{"formula": "amorphous HfO2 film surface with an areal OH density of 6.7/nm²", "case": "hexamethyldisilazane adsorbed, lateral cell area: 1.19 nm²", "xc": "r²SCAN+rVV10", "remark": "one patch of a glass that a learned potential made", "Δμ per cell on adsorption (positive for positive end outward) [e Å]": 0.11, "adsorption-energy ZPE correction [eV]": 0.07, "entropy change on adsorption (harmonic approximation, 250 °C, 1 bar) [J/(mol K)]": -209}